Calculated properties

## Te3SeO8 (C2)
HSE results
remark: doubtful: it includes the strain energy of another functional's geometry
energy of mixing from TeO2 and SeO2 in the P41212 structure: 0.769 meV/atom